Computed values

amorphous Ga-Zn mixed oxide with a molar Ga-to-Zn ratio of 5:1, Ga atom (bonded to 4 O; 3.82 Å from the defect) at interstitial H (charge -1; as H on metal; nearest metals Ga at 1.6 Å, Ga at 2.7 Å, Ga at 3.2 Å, Ga at 3.2 Å and Zn at 3.4 Å); LAK on r2SCAN geometries (remark: such values missed their lab check; a learned potential made the glass; usually not the lowest form at this charge; includes a lasting rearrangement of the glass); quadrupole coupling C_Q of ⁷¹Ga: 25.5 MHz
amorphous In-Ga mixed oxide with a molar In-to-Ga ratio of 1:5, Ga atom (neighbours O at 1.78, 1.84, 1.88 and 1.95 Å; nearest metal Ga at 2.76 Å; 2.45 Å from the defect) at an O vacancy (charge +2; the missing O was bonded to 1 In and 2 Ga; nearest metals Ga at 2.1 Å, Ga at 2.4 Å, In at 2.5 Å, Ga at 3.6 Å and Ga at 3.6 Å); HSE06 on r2SCAN geometries (remark: such values missed their lab check; a learned potential made the glass; includes a lasting rearrangement of the glass); quadrupole coupling C_Q of ⁷¹Ga: 27.7 MHz; field-gradient asymmetry η: 0.68
amorphous Ga-Zn oxide (Ga:Zn = 2:1), Ga atom (bonded to 4 O; 3.34 Å from the defect) at an O vacancy (charge 0; the missing O was bonded to 2 Ga and 1 Zn; nearest metals Ga at 1.5 Å, Ga at 1.5 Å, Zn at 2.3 Å, Ga at 2.9 Å and Ga at 3.3 Å); LAK on r2SCAN geometries (remark: such values missed their lab check; a learned potential made the glass); quadrupole coupling C_Q of ⁷¹Ga: -13.7 MHz
Ga2O3 in the amorphous phase, Ga atom (bonded to 4 O and 1 H; to 4 O without the defect; 1.78 Å from the defect) at interstitial H (charge -1; as H on metal; nearest metals Ga at 1.6 Å, Ga at 1.8 Å, Ga at 2.8 Å, Ga at 2.9 Å and Ga at 3.0 Å); LAK on r2SCAN geometries (remark: such values missed their lab check; a learned potential made the glass; usually not the lowest form at this charge); quadrupole coupling C_Q of ⁷¹Ga: -20.6 MHz